Computed values

Within r2SCAN, nitrogen at a substitutional site adjacent to boron at a substitutional site (N_C–B_C) in diamond (C) (charge -1, Cs symmetry, atom: the defect's N, with 2 C and 1 B as neighbours) is found to have a highest single-atom vibrational wavenumber with all other atoms frozen of 959 cm^-1, a ν̃_E (intermediate-stiffness axis, all other atoms fixed) of 946 cm^-1 and an Einstein-oscillator wavenumber ν̃_E for one atom vibrating along its axis of smallest force constant in an otherwise rigid lattice of 735 cm^-1.
A surface Ir atom (bonded to H and 9 Ir; 1.2 Å below the adsorbate-free surface's top heavy atom) beside intact adsorbed SiH2(NMe2)2 on p(2×2)-O/Ir(111) (0.25 ML, fcc hollow) (coverage 0.98 × 10¹⁴ cm⁻²) was studied in PBEsol ΔSCF on r²SCAN+rVV10 geometries (remark: its lab check passed, but had no case like this; at best metastable, as a reacted form is lower), where its Ir 4f7/2 binding energy (referenced to the Fermi level, calibrated to one measured line) equals 60.44 eV and its E_B(Ir 4f7/2) − E_B(substrate Ir 4f7/2) equals -0.37 eV.